First-principles data

clean RuAl(110) slab, surface Ru atom (bonded to H, 6 Al and 4 Ru, and to As of the adsorbate; 0.1 Å above the adsorbate-free surface's top heavy atom; one of 2 alike) beside reacted AsH3 (split into AsH (on Al and Ru) and 2 × H (on Ru)), surface coverage 1.00 nm⁻² by RPBE ΔSCF on r2SCAN+rVV10 geometries (remark: its lab check passed, but had no case like this; other products may be lower) => core-level Ru 3d5/2 binding-energy shift (relative to the substrate's own line) 0.32 eV